compound; space group; functional; remark; result
(20-21) Al2Pt3Nd surface; P6/mmm; r2SCAN meta-GGA; -; work function 3.99 eV
HgGd2O4; P-3m1; r2SCAN meta-GGA; -; bulk modulus 116 GPa
Cr8O21; P-1; r2SCAN+U; -; mean surface energy of the equilibrium shape 0.33 J/m²
Cu4Rh; R-3m; r2SCAN meta-GGA; the magnetic order is undecided; net moment 0.05 μB per atom